| Compound | System | Functional | H-Cl distance (bond that the reaction forms) [Å] | H-Cl Mayer bond order (bond that the reaction forms) |
|---|---|---|---|---|
| reactant adduct in the vapor-phase protolysis step ScCl3 + N2H4 → Sc(NH2NH)Cl2 + HCl | S = 0 | ωB97X-D3(BJ) | 2.82 | 0.03 |